Calculated properties

Compound & Space group & Case & Functional & Remark & Isotropic ⁶⁹Ga hyperfine coupling a [MHz] & Axial ⁶⁹Ga hyperfine coupling b (A∥ = a + 2b) [MHz] \\
\hline
wurtzite gallium nitride & - & Ni incorporated on the Ga sublattice, charge -1, spin 1, about C1 symmetry, nucleus: Ga with 4 N at 1.90 to 1.96 Å, 3.21 Å from the atom with the most spin & r²SCAN on HSE06 geometries & the isotropic part lacks core polarization; in a test radical the isotropic part was over 25% off the all-electron value & -12.7 & 0.69 \\
beta-Ga2O3 & C2/m & interstitial O, charge -1, spin 1/2, about Ci symmetry, nucleus: Ga with 6 O at 1.93 to 2.15 Å, 2.53 Å from the atom with the most spin, mean of 2 alike & DD-PBE0 on HSE06 geometries & this charge is never the stable one; the isotropic part lacks core polarization & -33.2 & -0.93 \\
InGaZnO4 & P2/m & vacancy of Ga, Ga and Zn ordered in rows, charge 0, spin 1/2, about C1 symmetry, nucleus: Ga with 4 O at 1.78 to 1.89 Å, 4.01 Å from the atom with the most spin & HSE & the state is in doubt; the isotropic part lacks core polarization & -5.24 & 0.45 \\